pristine Mo(110), surface Mo atom (bonded to 10 Mo, and to O of the adsorbate; 0.1 Å above the adsorbate-free surface's top heavy atom; one of 2 alike) beside intact adsorbed HCHO, coverage 0.89 × 10¹⁴ cm⁻² by PBEsol ΔSCF on r²SCAN+rVV10 geometries => core-level Mo 3d5/2 binding energy (from the Fermi level, calibrated to one measured line) 227.85 eV, core-level Mo 3d5/2 binding-energy shift (relative to the substrate's own line) -0.05 eV